Simulation summary

bismuth tungsten nitride (BiWN₃) (R3c)
functional: DD-RSH-CAM
calculated smallest direct gap: 2.031 eV

C₄H₆ (C2/m), -1.5% biaxial strain parallel to (001)
functional: HSE06+D3(BJ)
calculated smallest direct gap: 6.228 eV

MgRh2S4 (Fd-3m), on the lattice of MnRh2S4
functional: GW (G0W0@HSE06)
calculated smallest direct gap: 2.054 eV

yttrium iodide (YI₃), atomically thin sheet, in the unit cell of NpI₃
functional: DFT-r2SCAN
calculated smallest direct gap: 2.452 eV